Simulation summary

formula, symmetry, method, calculated Kane energy EP of the lowest direct interband transition [eV]
Ba10ThTe24, No. 89, r2SCAN+rVV10, 0.00